bare Mo(110), surface Mo atom (bonded to 10 Mo, and to Ti of the adsorbate; level with the adsorbate-free surface's top heavy atom; one of 2 alike) beside the adsorbed product of the step TiCl2* → TiCl* + Cl* (earlier: TiCl4 dissociates at its bond to Cl, then the fragment gives Cl to the face), coverage 0.89 per nm² by r²SCAN+rVV10 (remark: the product may have lower forms) -> min. Mo-Mo bond distance 2.66 Å, largest bonded Mo–Mo distance 3.16 Å, molybdenum–titanium bond distance to the adsorbate 2.54 Å